{"compound": "Mn2LaSr2O7", "space_group": "I4mm", "system": "neutral lanthanum-site vacancy, cell size N_atoms = 48", "method": "DFT (r2SCAN)", "mean density of states in a window of roughly ±0.4 eV centred on EF [states/eV per atom]": 0.062, "spin polarisation of the electronic states near the Fermi level [%]": 98.69, "net spin magnetisation per cell [μ_B]": 25, "largest atomic spin magnetic moment [μ_B]": 2.794}
{"compound": "AlLuSi", "space_group": "Cmcm", "system": "neutral aluminum-site vacancy, cell size N_atoms = 36", "method": "DFT (r2SCAN)", "mean density of states in a window of roughly ±0.4 eV centred on EF [states/eV per atom]": 0.309}
{"compound": "(0001)-oriented Co3Ti surface", "space_group": "R-3m", "system": "t_film = 12.3 Å", "method": "PBEsol+DMFT", "maximum dynamically screened moment of a d shell in the paramagnetic state [μ_B]": 0.586, "largest instantaneous d-electron local moment [μ_B]": 1.633, "quasiparticle mass enhancement": 1.862}
{"compound": "SnPd5", "space_group": "R32", "method": "TM", "volume [Å3/atom]": 15.4}
{"compound": "(100)-oriented NiRhNb surface", "space_group": "Amm2", "system": "t_film = 9.6 Å", "method": "DFT (PBEsol)", "mean density of states in a window of roughly ±0.2 eV centred on EF [states/eV per atom]": 0.811}
{"compound": "CuPt7", "space_group": "Fm-3m", "system": "gold substitutional on platinum (next to 12 Pt), 1 out of 28", "method": "optB86b-vdW", "mean density of states in a window of roughly ±0.4 eV centred on EF [states/eV per atom]": 1.165}
{"compound": "AgW4", "space_group": "I4/m", "system": "copper substitutional on silver, 1 out of 5", "method": "DFT (PBEsol)", "mean density of states in a window of roughly ±0.4 eV centred on EF [states/eV per atom]": 0.763}
{"compound": "AlGa5InSb7", "space_group": "Cm", "system": "neutral gallium-site vacancy (site 3 of 5), cell size N_atoms = 42", "method": "hybrid DFT (HSE06)", "calculated gap between the highest occupied and lowest unoccupied levels [eV]": 0.000}
{"compound": "Cu2AgPt", "space_group": "I4/mmm", "method": "EAM (force field)", "remark": "doubtful: it relaxed to a cell whose proportions differ from the given one's by over 8%", "G_VRH [GPa]": 44.86, "Hill-averaged Young's modulus [GPa]": 121.8, "single-crystal elastic constant C11 [GPa]": 193.6, "single-crystal elastic constant C12 [GPa]": 111.0, "single-crystal elastic constant C13 [GPa]": 131.0, "single-crystal elastic constant C33 [GPa]": 151.9}
{"compound": "IrPd5", "space_group": "P-6m2", "system": "(11-20) surface, 5.5 Å film", "method": "vdW-DF3-opt2", "remark": "doubtful: it includes the strain energy of another functional's geometry", "surface energy σ [J m-2]": 2.15}
{"compound": "ordered MoS0.5Te0.25Se1.25", "space_group": "Pm", "method": "rVV10", "ΔHf [eV per atom]": -0.62}
{"compound": "Al4GaScN6", "space_group": "P3m1", "system": "neutral aluminum-site vacancy (site 3 of 4), 36-atom supercell, elemental reference states", "method": "DFT (PBEsol)", "energy of formation [eV]": 9.56}
{"compound": "NiIr3Si2", "space_group": "P-4m2", "system": "neutral iridium on the silicon site, cell size N_atoms = 24", "method": "hybrid DFT (HSE06)", "mean density of states in a window of roughly ±0.4 eV centred on EF [states/eV per atom]": 0.430}
{"compound": "GaTlO2", "space_group": "Ima2", "system": "neutral interstitial argon atom, 32-atom supercell, elemental reference states", "method": "SOGGA", "remark": "doubtful: it includes the strain energy of another functional's geometry", "energy of formation [eV]": 3.32}
{"compound": "ordered Hf0.25Zr0.25Ti0.5S2", "system": "free-standing 2D crystal", "method": "optB88-vdW", "IP [eV]": 6.39}
{"compound": "ordered ScHf2.5Zr0.5N4", "space_group": "I4/mmm", "method": "DFT (PBEsol)", "volume [Å3/atom]": 11.3}
{"compound": "Y5Ge3", "space_group": "P63/mcm", "system": "cobalt substitutional on germanium, 16.7% Co doping", "method": "DFT (r2SCAN)", "a-axis length [Å]": 8.396, "cell parameter along the c axis [Å]": 6.517, "mean dopant-site bond length (CN = 11) [Å]": 3.190, "relative change in volume per atom [%]": -1.030}
{"compound": "SbVO4", "space_group": "I41md", "system": "neutral antimony-site vacancy, 24-atom supercell, elemental reference states", "method": "DFT (r2SCAN)", "remark": "doubtful", "energy of formation [eV]": 4.01}
{"compound": "Mn5Si3-type Y5Si3", "method": "rev-vdW-DF2", "mean density of states in a window of roughly ±0.4 eV centred on EF [states/eV per atom]": 0.655}
{"compound": "HfGa2-type Al2Ti", "system": "zirconium substitutional on titanium, 1 out of 8", "method": "MS1", "remark": "doubtful: it includes the strain energy of another functional's geometry", "energy of substitution [eV]": -0.15}
{"compound": "TiTa2Nb6", "space_group": "C2/m", "system": "(001) surface, 10.0 Å film", "method": "DFT (r2SCAN)", "surface energy σ [J m-2]": 2.70}
{"compound": "(010)-oriented Sn2Au4La3 surface", "space_group": "C2/m", "system": "t_film = 7.0 Å", "method": "hybrid DFT (HSE06)", "mean density of states in a window of roughly ±0.2 eV centred on EF [states/eV per atom]": 0.379}
{"compound": "TiNb2Ta3C6", "space_group": "P-1", "method": "HSE12+SOC", "mean density of states in a window of roughly ±0.4 eV centred on EF [states/eV per atom]": 0.263}
{"compound": "(100)-oriented AlGaAu2Ca surface", "space_group": "P4/nmm", "system": "t_film = 4.3 Å", "method": "r2SCAN+SOC", "work function [eV]": 3.78}